non-crystalline In–Ga–Zn oxide with [In]:[Ga]:[Zn] = 3:1:2, Zn atom (bonded to 4 O; 2.66 Å from the defect) at interstitial H (charge +1; as a hydroxyl; nearest metals Zn at 2.5 Å, In at 2.5 Å, Zn at 2.7 Å, In at 2.8 Å and Ga at 3.5 Å) by LAK on r²SCAN geometries (remark: such values missed their lab check; a learned potential made the glass; includes a lasting rearrangement of the glass) => ⁶⁷Zn quadrupole coupling constant (C_Q) -18.7 MHz
amorphous In-Ga-Zn oxide (In:Ga:Zn = 1:2:1), Zn atom (neighbours O at 1.89, 1.95 and 1.97 Å; nearest metal Ga at 2.85 Å; 1.75 Å from the defect) at an O vacancy (charge +1; the missing O was bonded to 2 Ga and 1 Zn; nearest metals Zn at 1.8 Å, Ga at 1.8 Å, Ga at 2.9 Å, Ga at 3.2 Å and Ga at 3.2 Å) by HSE06 on r²SCAN geometries (remark: not checked against measurements; a learned potential made the glass; the isotropic part lacks core polarization; this form is never the stable one in HSE06) => ⁶⁷Zn Fermi contact coupling constant 91.0 MHz, ⁶⁷Zn hyperfine principal value (smallest in magnitude) 81.0 MHz, ⁶⁷Zn hyperfine principal value (intermediate in magnitude) 84.0 MHz, ⁶⁷Zn hyperfine principal value (largest in magnitude) 108 MHz
reaction of surface-bound C₆H₆ with one oxygen adatom to yield an adsorbed CCHCHCHCHCH ring and adsorbed OH on the (111) face of rhodium by harmonic transition-state theory on RPBE//rev-vdW-DF2 => log10 of the forward rate constant in s⁻¹ at 200 °C, per site at unit coverages -4.3, log10 of the forward rate constant in s⁻¹ at 300 °C, per site at unit coverages -1.2, log10 of the forward rate constant in s⁻¹ at 400 °C, per site at unit coverages 1.0, log10(k_rev/s⁻¹) at 300 °C, per site at unit coverages 6.5
Si(001)-2×1 with all other surface sites capped by H, band of the Si-Ge stretch of GeH3 bonded to Si (mixed with the motion of the slab's own bonds; 2 modes per cell) at the reacting site after the step Ge2H6(g) → GeH3* + GeH3* (at the two atoms of one dimer (bare Si and bare Si)), 2.4 nm² surface cell by r²SCAN+rVV10 (remark: not checked against measurements; this method's intensities are noisy on Si and Ge, and weak ones by twofold or more; the product may have lower forms; less sure, as it couples to atoms that were held) => integrated IR absorption intensity per cell, polarised along the surface normal 0.1 km/mol
interstitial N₂ in amorphous In-Ga-O (In:Ga = 1:5), Q = 0, molecular N₂ configuration, N–metal coordination number 0 for both atoms by r²SCAN (remark: a learned potential made the glass) => N–N bond distance 1.093 Å, highest harmonic wavenumber of the defect with the host atoms frozen 2403 cm^-1, ⟨q_Bader⟩ of those N atoms -0.04 e
amorphous SiO2 with 4.1 OH per nm², reaction O-H* + HfCp(NMe2)3 → O-Hf(C5H5)(NMe2)2* + HNMe2 (HfCp(NMe2)3 = (cyclopentadienyl)tris(dimethylamido)hafnium), 1.45 nm² cell, gas at 10 Pa by transition-state theory on rev-vdW-DF2//r²SCAN+rVV10 (remark: this method missed its lab check on sticking probabilities; one patch of a glass that a learned potential made; the slab has a lower form) => log10 of the net turnover frequency in s⁻¹ at 150 °C, neglecting competing reactions 4.1, log10 of the net turnover frequency in s⁻¹ at 250 °C, neglecting competing reactions 4.1, log10 of the net turnover frequency in s⁻¹ at 350 °C, neglecting competing reactions 4.0, log10 of the net turnover frequency in s⁻¹ at 450 °C, neglecting competing reactions 3.6
gaseous Zr(CH2tBu)Cl2, name: dichloro(neopentyl)zirconium by ωB97M-V//ωB97X-D3(BJ) (remark: not checked against measurements) => adiabatic ionisation potential (AIP) for forming the rearranged cation 6.28 eV
amorphous WO₃ with 4.1 OH/nm² (model of the native oxide on W), reaction aniline → C6H7N(H)* (in which the surface's O-H bond parts, with what it took from the surface in brackets), surface cell area 1.46 nm² by ωB97M-V//r²SCAN+rVV10 (remark: not checked against measurements; one patch of a glass that a learned potential made) => reaction energy with the products still adsorbed, referenced to the separated reactants -1.31 eV
ZrO₂ (polar orthorhombic, No. 29) doped with Y and Ta on 6.25% and 6.25% of the cation sites respectively, (001) film, +2% biaxial strain, Zr₂₈Y₂Ta₂O₆₄ SQS cell, homogeneous polarization switching via Pbcm with O crossing the cation planes by DFT-LDA (remark: the same calculation in r2SCAN+rVV10 missed its lab check; real films switch at far lower fields) => theoretical intrinsic coercivity from the steepest slope of the polarization-reversal path, forward 13.6 MV/cm, ideal coercive field from the steepest point of the switching energy profile, backward 13.8 MV/cm
freestanding rutile-type TiO₂ (P42/mnm) nanosheet with (101) faces and a thickness of 6 cation layers, 2×1 supercell, 3 H₂O adsorbed on each surface per 50 Å² cell by PBEsol on r²SCAN+rVV10 geometries (remark: not checked against measurements; these methods wrongly put other TiO2 phases below rutile) => E_rel (refs. bulk P42/mnm rutile and free H₂O, 0 K) -31.0 meV per cation
Si-N cleavage reaction in the SiN_x wet etch by aqueous H₃PO₄ (model cluster Si(OH)₃-NH₂), 1 further explicit water, etchant at 1 mol/L, associative path by ωB97M-V/SMD//B3LYP-D4 (remark: this method missed its lab check; ωB97M-V's Si-N barriers are far below those from measured etch rates) => maximum Gibbs energy rise from the reactants or any minimum to a later transition state at 25 °C 25.8 kJ mol⁻¹, log10(k_Eyring/s⁻¹) per bond at 25 °C with 1 mol/L etchant 8.3
initially bare Al(100), after adsorbing 9.4 O per nm², reaction H2O(g) → O(surface) + H2(g), 1.27 nm² cell by RPBE//r²SCAN+rVV10 (remark: r2SCAN+rVV10 missed its lab check; a rebuilt layer, which a real surface needn't reach) => mean ΔE_rxn from zero up to this coverage -1.87 eV
product complex of the gas-phase reaction Ru(EtCp)2 + SiH(NH2)3 → RuH(EtCp) + Si(NH2)3(cyclo[C(CH2CH3)CHCHCHCH]), singlet; second reactant: a molecular model of a hydride on nitride; surface modeled: silicon nitride by ωB97X-D3(BJ) => r(Si–C) for the bond made in the reaction 1.90 Å, Mayer bond order of the Si–C bond formed in the reaction 0.91
(213̄3) twin boundary in AlB₂-type TiB₂ by r²SCAN (remark: not checked against measurements) => grain boundary energy per unit area 3.642 J m⁻², grain-boundary free volume per unit area 0.50 Å
chlorine incorporated in place of oxygen in an amorphous In-Zn-O network (In-to-Zn ratio of 1 to 3), O site with original O–Zn bond lengths of 1.92, 1.96, 1.99 and 2.02 Å, EF at the CBM, referenced to ½Cl₂ and ½O₂ by DD-PBE0 (remark: a learned potential made the glass; not checked against measurements; one site in one model; includes a lasting rearrangement of the glass) => energy required to form the defect in charge state +1 0.83 eV
gas-phase fragmentation of the AlH₂(SH)⁻ anion to H⁻ and neutral AlH(SH) by ωB97M-V//ωB97X-D3(BJ) (remark: not checked against measurements) => fragmentation energy at 0 K 3.17 eV
freestanding ZrO₂ membrane with (112) faces and 6 cation layers, derived from the tetragonal P42/nmc polymorph, Miller indices referred to a 3.6 × 3.6 × 5.2 Å cell, clean surface, symmetry-constrained by HSE06 on r²SCAN+rVV10 geometries (remark: not checked against measurements; keeps its phase only while its symmetry is held; the k-mesh can miss a band edge) => ionisation energy (mean of both faces) 6.22 eV, electron affinity χ (two-surface average) 1.29 eV, theoretical energy gap (counting any surface states) 4.94 eV
dissociation of adsorbed AlH₃I into adsorbed AlH₃ and I on Cu(111) by harmonic transition-state theory on optB88-vdW//rev-vdW-DF2 (remark: the same calculation in rev-vdW-DF2 missed its lab check on barriers) => log10(k_rev/s⁻¹) at 300 °C, per site at unit coverages 10.5
Y–Si co-doped polar o-phase HfO₂ (Pca2_1) with Y on 6.25% and Si on 3.12% of cation sites, compensated by vacancies on 1.56% of O sites, σ = 0, single SQS configuration, Hf₂₉Y₂SiO₆₃ by HSE => average low-frequency dielectric constant at constant strain 21.0, static dielectric constant along the long a axis at fixed strain 18.2, static dielectric constant along b at fixed strain 22.4, εc at fixed strain (static, polar axis) 22.5
gallium(III) nitride (GaN) [P6₃mc], ordered alloy formed by replacing 1 out of every 4 Ga atoms with In, WZ structure, P3m1 Ga₃InN₄ cell, charge state q = 0, In substituted on whole (0001) planes, tension ∥ [0001], other σij = 0 by HSE06 on r²SCAN geometries (remark: not checked against measurements; earlier instabilities weren't tested) => estimated ideal tensile strength σ_ideal at the r2SCAN peak-stress strain 33.0 GPa
gaseous MoH2Br4 by ωB97X-D3(BJ) => total dipole moment 0.30 D
the gas-phase reaction SiMe3(NMe2) + HF → SiMe2F(NMe2) + CH4 by PBE0-D3(BJ) => magnitude of the imaginary frequency at the transition state 816 cm^-1, length of the F-H bond being cleaved at the first-order saddle point 1.232 Å, length of the Si-C bond being cleaved at the first-order saddle point 2.198 Å, length of the incipient C-H bond at the first-order saddle point 1.291 Å, length of the incipient Si-F bond at the first-order saddle point 2.106 Å
the gas-phase reaction W(CO)5(NMe3) → W(CO)4(NMe3) + CO by r²SCAN-D4//PBE0-D3(BJ) (remark: this method missed its lab check) => ΔH_diss(298 K) of the bond 183.7 kJ mol⁻¹
formation of MoOBr₂* and OH* from MoO(OH)Br₂* on the Mo/N-terminated (001) facet of β-phase Mo₂N by rev-vdW-DF2 => transition-state Mo–O bond length for the bond being broken 3.19 Å, TS imaginary mode frequency with a frozen slab (absolute value) 168 cm^-1, Bader charge on the adsorbate in the transition state (net) -1.37 e, ZPE correction to the forward barrier -0.03 eV